## O(2×2)/Ru(0001) surface with hcp-site O at 1/4 ML coverage, surface Ru atom (bonded to 9 Ru, and to Cl of the adsorbate; 1.2 Å below the adsorbate-free surface's top heavy atom; one of 3 alike) beside reacted SiMe2Cl2 (split into C2H6ClSi (on O and Ru) and Cl (on Ru)), coverage = 0.99/nm2
PBEsol ΔSCF on r²SCAN+rVV10 geometries results
remark: its lab check passed, but had no case like this; other products may be lower
binding energy E_b of the ruthenium 3d5/2 level with respect to the Fermi energy after calibration to one experimental line: 279.69 eV
ΔBE(Ru 3d5/2) vs. the substrate peak: -0.30 eV

## clean Mo(110) surface, Cl atom (in Cl3Ti; bonded to Ti, and to 2 Mo of the surface; Cl-Ti 2.46 Å, Cl-surface Mo 2.56 to 2.87 Å) of the adsorbed product of the step TiCl4 → TiCl3* + Cl*, coverage = 0.89/nm2
PBEsol ΔSCF on r²SCAN+rVV10 geometries results
remark: not checked against measurements; the product may have lower forms
chemical shift of the chlorine 2p3/2 binding energy relative to chlorine bonded to titanium in TiCl4 vapour, corrected by adding the work function of the adsorbate-free surface: -2.00 eV

## the reaction Si2H6* → 2 SiH3* on Si/Ti-terminated C54-TiSi2(131) (axes a < b < c)
rev-vdW-DF2 results
d(Si–Si) at the saddle point for the bond being cleaved: 3.14 Å
abs(ν_imag) at the TS, rigid slab: 158 cm⁻¹
transition-state net Bader charge of the adsorbate: -0.96 e
ZPVE correction to the forward barrier height: -0.06 eV

## splitting of the SiH(OH)-Si bond by HF2⁻ at a (100)-type edge atom of a water-solvated ten-atom silicon cage with dangling bonds saturated by hydrogen, 3 additional explicit H₂O, etchant at 1 mol L⁻¹, associative reaction path
PBE0-D3(BJ)/SMD//B3LYP-D4 results
remark: this method missed its lab check; the vibrations don't confirm a saddle
ΔG‡(25 °C, largest rise from reactants or any earlier minimum): 61.3 kJ/mol
per-bond log10 TST rate (rate in s⁻¹) for 1 M etchant at T = 25 °C: 2.1

## amorphous HfO2 with 6.7 OH/nm², reaction [C4H9S]* + HfCp2Cl2 → Cl* + [C4H9S]Hf(C5H5)2Cl (HfCp2Cl2 = dichlorobis(cyclopentadienyl)hafnium) at a full inhibitor layer of butanethiol (bound by BuSH + OH* → C4H9S* + H2O; 3.3 per nm²), less one molecule per cell,, cell footprint 1.19 nm²
ωB97M-V//r²SCAN+rVV10 results
remark: not checked against measurements; in the adsorbed product the ligand only bridges to the surface; one patch of a glass that a learned potential made
energy change of reaction from isolated reactants to adsorbed products: -0.57 eV

## Ca/Hf co-substituted wurtzite AlN with cation-site fractions of 16.7% Ca and 16.7% Hf, (0001) film, biaxial strain ε = +3%, one quasi-random cation arrangement in an Al32Ca8Hf8N48 cell
r2SCAN results
remark: the same calculation in r2SCAN+rVV10 missed its lab check
piezoelectric coupling coefficient k_t^2: 21.8 %

## methylated silica glass (SiCOH) with three Si atoms for every two methyl groups (simulation cell Si27C18O45H54), reaction Si-O + H2S → Si-SH + H-O of one molecule with one Si-O bond, one 1.64 Å bond chosen for a low-energy final state, first coordination shell 3 O + 1 C around the attacked Si and 2 Si around the leaving O, whose bond angle is 134°
rev-vdW-DF2 on r²SCAN+rVV10 geometries results
remark: barely checked against measurements; the glass is a bond-switching model; probably about 0.2 eV too low, to judge by coupled cluster on molecules; includes a lasting rearrangement of the glass
E_TS (vs. free gas + empty glass): 1.81 eV

## aqueous cleavage of the Si-C bond of Si(OH)3-CH2OH (a cluster model of a low-k film, as made or after a plasma) by acid hydrolysis with H3O⁺, dissociative reaction path, 1 M etchant, 3 added explicit waters
ωB97M-V/SMD//B3LYP-D4 results
remark: this method missed its lab check; no saddle was found, so a constrained structure stands in for it; probably too high, as the hydronium must stay beside the bond
electronic energy of the second transition state relative to the separated reactants (Si-O forms and H transfer): 76.1 kJ/mol

## hydroxylated ZnO (wurtzite) (0001), 5.6 bridging OH/nm^2, reaction O-H* + Sn(OMe)4 → O-Sn(OMe)3* + MeOH (first ligand exchange), cell cross-section 1.08 nm² parallel to the surface
HSE06-D3(BJ)//r²SCAN+rVV10 results
remark: r2SCAN+rVV10 missed its lab check on barriers; other bonds change too; the polar slab has an unscreened field
activation barrier from the adsorbed state: 0.65 eV
max(E_j − E_i) over all states i and later states j of the reaction path, including the desorbed state: 1.21 eV

## nitrogen loss from adsorbed NH2N (NH2N* → NH2* + N*) on the Hf/N-terminated HfN(100) slab
rev-vdW-DF2 results
remark: the program warned about an electronic state
d(N–N) at the saddle point for the bond being cleaved: 1.92 Å
abs(ν_imag) at the TS, rigid slab: 576 cm⁻¹
transition-state net Bader charge of the adsorbate: -1.30 e
ZPVE correction to the forward barrier height: -0.08 eV

## amorphous In-Ga-Zn oxide (In:Ga:Zn = 1:4:1), O atom (bonded to 1 In and 2 Ga; 3.33 Å from the defect) at an O vacancy (charge 0; the missing O was bonded to 1 In and 2 Ga; nearest metals Ga at 1.6 Å, Ga at 1.7 Å, In at 2.0 Å, Ga at 3.0 Å and Ga at 3.3 Å)
HSE06 on r²SCAN geometries results
remark: such values missed their lab check; a learned potential made the glass
¹⁷O quadrupole coupling C_Q (eQV_zz/h): 5.25 MHz

## adlayer of atomic Cl on Si-terminated IrSi(011) (axes b < a < c), 1.57 nm² of surface per periodic cell
RPBE//rev-vdW-DF2 results
remark: not checked against measurements; the surface itself rearranges
mean energy of formation per adsorbate from Cl2(g) at 11.4 per nm²: -0.96 eV

## second transition state in the aqueous cleavage of the Si-O bond of Si(OH)3-OB(OH)2 (a cluster model of borosilicate glass) by HF, 3 further explicit waters, etchant at 1 mol/L, associative path; at this point: H transfer
B3LYP-D4/C-PCM results
Si–O_LG distance (LG: leaving group): 1.840 Å
absolute value of the imaginary frequency: 545 cm⁻¹

## fragmentation of adsorbed Ru(CO)4 into Ru(CO)3 and CO adspecies on Al-terminated RuAl(100)
harmonic transition-state theory on RPBE//rev-vdW-DF2 results
remark: it probably has a faster way to split
log10(k_1/s⁻¹), forward step, T = 200 °C: 12.2
log10(k_1/s⁻¹), forward step, T = 300 °C: 12.2
log10(k_1/s⁻¹), forward step, T = 400 °C: 12.3
300 °C reverse rate constant per site at unit coverages, log10(k/s⁻¹): 4.6
base-10 logarithm of the reactive sticking coefficient at 300 °C: 0.0

## uptake of one C6H6O2 molecule by [Ti(C6H4O2)(OH)2(H2O)2](aq) to produce [Ti(C6H4O2)2(H2O)2](aq) with loss of 2 H2O, ligand, in any protonation state: catecholate
LC-ωPBE-D3(BJ)/SMD//B3LYP-D4 with no outer waters results
remark: not checked against measurements, and ωB97M-V/SMD's mean absolute error on binding constants is 8.1 log units
log K at 25 °C: 2.1

## B_i at the NiAl(110)/Ru(0001) CSL interface, one solute atom per 0.93 nm², with Ru strained -0.2% and -2.2% to fit a 8:15 surface-cell match at 30° rotation
PBEsol results
remark: the same calculation in r2SCAN missed its lab check; an idealized interface, with no sites tried inside the Ru; the conductor would break within itself first
Rice-Wang change in cleavage work per impurity atom (negative when embrittling), impurity left on the NiAl side of the cleaved interface: 0.93 eV

## diamond cubic silicon (No. 227), N–vacancy complex (N_Si–Va_Si), q = +1, C3v
RPBE at r²SCAN's lattice results
average N–Si bond length (3 bonds of the defect N, 64-site supercell, single k-point): 1.848 Å

## amorphous In-Ga mixed oxide with a molar In-to-Ga ratio of 1:1, In atom (neighbours O at 2.08, 2.15, 2.19, 2.21, 2.24 and 2.39 Å; nearest metal In at 3.18 Å; 3.15 Å from the defect) at interstitial H (charge +1; as a hydroxyl; nearest metals Ga at 2.3 Å, Ga at 2.3 Å, Ga at 2.5 Å, Ga at 2.9 Å and In at 3.2 Å)
r2SCAN results
remark: such values missed their lab check, which had only other elements; a learned potential made the glass
nuclear quadrupole interaction constant C_Q(¹¹⁵In): 269 MHz
η (EFG): 0.48

## amorphous In-Zn mixed oxide with a molar In-to-Zn ratio of 2:1, O atom (bonded to 5 In at 2.23 to 2.43 Å), pristine structure from quench run 2
LAK on r²SCAN geometries results
remark: such values missed their lab check; a learned potential made the glass
¹⁷O quadrupole coupling C_Q (eQV_zz/h): 2.75 MHz

## SiCl4 adsorbed on fluorinated bixbyite Y2O3(111), with 9.3 F per nm², coverage 0.52 per nm², intact
HSE06-D3//r²SCAN+rVV10 results
remark: not checked against measurements; partly dissociated, with a bond stretched by over 18%; one of several forms of this termination
E_ad (negative values indicate attraction to the surface): -2.06 eV

## Nb_Si in CoSi(100) (Co/Si-terminated, site depth 0.6 Å)
rev-vdW-DF2 results
Δz of Nb from the topmost clean-surface atoms (positive outward): -0.55 Å
displacement Δr of Nb from its nominal lattice site: 0.09 Å
Nb–Co nearest-neighbour distance: 2.35 Å
Nb–Si nearest-neighbour distance: 2.73 Å
Bader charge of the niobium atom: 1.06 e
maximum host-atom displacement Δr_max: 0.14 Å

## the Σ37 (750)[001] symmetric tilt grain boundary in fcc Cu
PBEsol + Landauer transport results
remark: the same calculation in r2SCAN missed its lab check
areal resistance: 0.0932 fΩ m²
mean electron reflectance: 9.83 %
Landauer G/A: 1.055 ×10¹⁵ S/m²

## 3-atom Ir cluster on β-Si3N4(10-10) with 4.5 NH2 and 4.5 NH per nm², unreacted adsorbed state
r²SCAN+rVV10 results
remark: this method missed its lab check; may include a change of the surface itself; rests on an intact structure that is metastable against reacting with the surface
energy of the heaped or upright form less the flat-lying form: 0.13 eV

## N–Pd pair (neutral atoms, isolated), lowest state found, head-on (180° c.m. scattering), c.m. energies
scalar-relativistic Hartree-Fock results
remark: not checked against measurements
minimum internuclear distance at a collision energy of 3 eV: 1.486 Å
minimum internuclear distance at a collision energy of 10 eV: 1.258 Å
minimum internuclear distance at a collision energy of 30 eV: 1.046 Å
minimum internuclear distance at a collision energy of 100 eV: 0.819 Å
minimum internuclear distance at a collision energy of 300 eV: 0.632 Å
minimum internuclear distance at a collision energy of 1000 eV: 0.431 Å

## disordered RuO2 layer on Ru(0001), with 3.8 OH per nm² (a model of ruthenium's native oxide), reaction Ru(tmm)(CO)3 → Ru(tmm)(CO)2* + CO (Ru(tmm)(CO)3 = tricarbonyl(trimethylenemethane)ruthenium) at a full inhibitor layer of acetic acid (bound by AcOH + OH* → C2H3O2* + H2O; 3.8 per nm²), 1.57 nm² cell, gas at 10 Pa
transition-state theory on r²SCAN+rVV10 results
remark: not checked against measurements; from a constrained structure, not a true saddle; one patch of a glass that a learned potential made; the true top may be higher; with estimated vibrations
Arrhenius activation energy for reaction from the adsorbed state (250 °C): 1.54 eV
log10 A (s⁻¹), reaction from the adsorbed state, 250 °C: 12.4
log10 of the rate constant from the adsorbed state in s⁻¹ at 250 °C: -2.4
base-10 logarithm of the reactive sticking coefficient, 250 °C: -12.7

## gaseous Sn(NMe2)3(OiPr)
PBE0-D3(BJ) results
distance from the central Sn to the ligand N atom: 2.014 Å
distance from the central Sn to the ligand O atom: 1.970 Å
intrinsic atomic orbital charge on the central Sn: 1.54 e
net Bader charge on the Sn center: 2.24 e

## vacuum-separated Hf0.5Zr0.5O2 (100) slab containing 6 cation planes and constructed from the non-centrosymmetric orthorhombic structure (space group Pca2_1), polar direction c, Hf/Zr/Hf/Zr plane sequence, each surface loses 2 O and gains as many NH per 26 Å² cell
one-shot HSE06 on r²SCAN+rVV10 orbitals and geometries results
remark: not checked against measurements; sensitive to the arrangement of H; the k-mesh can miss a band edge
EA (bulk band edge, positive polar face): 0.86 eV
bulk-based EA of the negatively polarized surface: 1.03 eV

## α-quartz SiO2(0001) with 9.7 geminal silanols per nm², ordered monolayer of the aminosilane C10H17NSi (O-H* + R-SiMe2(NMe2) → O-SiMe2R* + HNMe2, R = phenyl), 1.95 molecules per nm², 2 per cell
rev-vdW-DF2 results
remark: this kind of calculation missed its lab check; such tilts were far too large
average tail tilt angle from the surface normal: 59.5 degrees

## polar orthorhombic (Pca21) Hf0.5Zr0.5O2 with Si on 3.12% of the cation sites and uncompensated vacancies on 1.56% of the O sites, stress-free, one quasi-random Zr16Hf15SiO63 cell, uniform polarization reversal with oxygen crossing the cation planes, through Pbcm
PBEsol results
remark: not checked against measurements
ferroelectric switching energy barrier: 141.8 meV per formula unit
reaction energy of polarization switching, E_final − E_initial, without dopant rearrangement: 9.8 meV per formula unit
c-axis spontaneous polarization, half the polarization change on switching: 69.2 μC cm⁻²

## additional O atom in a-TaC, highest transition state along the easiest infinite diffusion path in a single cell, Ta neighbor distances 1.96/1.99/2.05 Å, no ZPVE
r2SCAN results
remark: not checked against measurements; for H in metallic glasses such barriers are mostly above the measured ones; a learned potential made the glass
activation energy for permeation per atom relative to triplet O2 gas: -0.83 eV
activation energy of the diffusion coefficient: 2.97 eV

## reaction H2* → 2 H* on Al/Sc-terminated Al3Sc(111) precovered with 13.8 Al per nm², 1.16 nm² of surface per periodic cell
rev-vdW-DF2 results
remark: not checked against measurements
reaction energy E_rxn, non-interacting separate adsorbates: 0.16 eV

## TiAl3 (I4/mmm), N migration by the interstitial mechanism, at the highest saddle for diffusion within the (001) plane, N next to 3 Al and 1 Ti
r2SCAN results
nearest N–Al separation: 1.86 Å
nearest N–Ti separation: 1.87 Å
separation of the nitrogen atom from the closest ideal N-neighboring aluminum lattice site: 1.64 Å
nitrogen hopping distance: 1.00 Å